| crystal | system | theory | remark | avg. ICOHP (O–Y back bonds, intact), before modification, surface O binding 1 added H [eV] | bond-averaged ICOHP for intact back bonds from surface O with 1 added H to neighboring Y, after modification [eV] |
|---|---|---|---|---|---|
| otherwise bare Y2O3(111) slab in the bixbyite structure carrying 0.5 adsorbed HF per nm² | in-plane supercell area: 1.94 nm2 | r²SCAN+rVV10 | from a provisional projection | -4.43 | -2.65 |